With r2SCAN+rVV10, we obtain for Zr5Sn2N3 (R-3m) a net magnetic moment μ of 0.0 μ_B/atom.